DFT results

- Ca$_{2}$RuH$_{6}$ in Fm-3m: DFT-PBEsol Hill shear modulus 44.03 GPa, Young's modulus E in the Hill approximation 106.6 GPa, single-crystal elastic constant C11 130.0 GPa, single-crystal elastic constant C12 27.30 GPa, single-crystal elastic constant C44 39.72 GPa, polycrystalline Poisson's ratio ν (Hill average) 0.211
- SrCaCr$_{2}$O$_{8}$ in I-4m2: DFT-PBEsol Hill shear modulus 24.35 GPa, Young's modulus E in the Hill approximation 65.42 GPa, single-crystal elastic constant C11 128.0 GPa, single-crystal elastic constant C12 19.02 GPa, single-crystal elastic constant C13 41.80 GPa
- Mg$_{2}$LaSnGe in I4mm: PET-MAD-S 1.6 (machine-learned potential) Hill shear modulus 31.91 GPa, Young's modulus E in the Hill approximation 81.73 GPa, single-crystal elastic constant C11 116.6 GPa, single-crystal elastic constant C12 41.38 GPa, single-crystal elastic constant C13 35.65 GPa, single-crystal elastic constant C33 102.4 GPa
- In$_{6}$Al$_{2}$PtO$_{8}$ in Fm-3m: SevenNet-l3i5 (machine-learned potential) Hill shear modulus 35.08 GPa, Young's modulus E in the Hill approximation 96.37 GPa, single-crystal elastic constant C11 200.8 GPa, single-crystal elastic constant C12 90.00 GPa, single-crystal elastic constant C44 25.61 GPa, ω$_{max}$(Γ) of the simulation cell 557.7 cm⁻¹
- BaBiBO$_{4}$ in C2/m: DFT-PBEsol Hill shear modulus 26.74 GPa, Young's modulus E in the Hill approximation 68.56 GPa, polycrystalline Poisson's ratio ν (Hill average) 0.282, v$_{L}$ (polycrystal) 3.650 km s⁻¹, shear sound speed (polycrystalline) 2.011 km s⁻¹
- MgHg$_{3}$SeTe$_{3}$ in Pmm2: DFT-PBEsol Hill shear modulus 13.61 GPa, Young's modulus E in the Hill approximation 36.83 GPa, ω$_{max}$(Γ) of the simulation cell 266.9 cm⁻¹, polycrystalline Poisson's ratio ν (Hill average) 0.353, v$_{L}$ (polycrystal) 2.941 km s⁻¹, shear sound speed (polycrystalline) 1.400 km s⁻¹
- Co2PdNi5 in R3m: PET-OMat-S (machine-learned potential) Hill shear modulus 89.50 GPa, Young's modulus E in the Hill approximation 231.0 GPa, single-crystal elastic constant C11 327.6 GPa, single-crystal elastic constant C12 125.6 GPa, single-crystal elastic constant C13 100.1 GPa, single-crystal elastic constant C33 348.9 GPa
- TiVO$_{4}$ in P2$_{1}$2$_{1}$2$_{1}$: MACE-MPA-0 (machine-learned potential) Hill shear modulus 67.74 GPa, Young's modulus E in the Hill approximation 179.9 GPa, ω$_{max}$(Γ) of the simulation cell 760.0 cm⁻¹, TiO$_{2}$–VO$_{2}$ mixing energy (Pbca endmembers as reference) 1.706 meV per atom, polycrystalline Poisson's ratio ν (Hill average) 0.328, v$_{L}$ (polycrystal) 8.019 km s⁻¹
- Y6BS5 in C2/m: SevenNet-l3i5 (machine-learned potential) Hill shear modulus 42.16 GPa, Young's modulus E in the Hill approximation 109.0 GPa, polycrystalline Poisson's ratio ν (Hill average) 0.293, v$_{L}$ (polycrystal) 5.545 km s⁻¹, shear sound speed (polycrystalline) 3.000 km s⁻¹, Debye temperature from elastic constants 362.4 K
- ZrFeGa in P-62m: MACE-MPA-0 (machine-learned potential) Hill shear modulus 49.34 GPa, Young's modulus E in the Hill approximation 130.4 GPa, single-crystal elastic constant C11 190.7 GPa, single-crystal elastic constant C12 90.41 GPa, single-crystal elastic constant C13 100.6 GPa, single-crystal elastic constant C33 140.3 GPa
- Sc$_{4}$TiIn$_{5}$ in P4/mmm: PET-OMat-S (machine-learned potential) Hill shear modulus 35.82 GPa, Young's modulus E in the Hill approximation 91.47 GPa, single-crystal elastic constant C11 102.8 GPa, single-crystal elastic constant C12 36.95 GPa, single-crystal elastic constant C13 59.55 GPa, single-crystal elastic constant C33 100.8 GPa
- Ti$_{5}$Ir$_{6}$Zn in Immm: PET-OMat-S (machine-learned potential) Hill shear modulus 79.21 GPa, Young's modulus E in the Hill approximation 210.9 GPa, polycrystalline Poisson's ratio ν (Hill average) 0.331, v$_{L}$ (polycrystal) 4.817 km s⁻¹, shear sound speed (polycrystalline) 2.421 km s⁻¹, Debye temperature from elastic constants 328.3 K